reaction MoOF4(g) + 19/9 CH3CH(CH3)OH(g) → Mo(s) + 2 CH3C(CH3)O(g) + 1/3 CO2(g) + 4/9 H2O(g) + 4 HF(g); rev-vdW-DF2 (remark: this method missed its lab check, putting depositions too far uphill); electronic reaction energy: 3.15 eV; reaction free energy with each gas at 1 bar (200 °C): 0.31 eV; reaction free energy with each gas at 1 bar (300 °C): -0.22 eV; reaction free energy with each gas at 1 bar (400 °C): -0.76 eV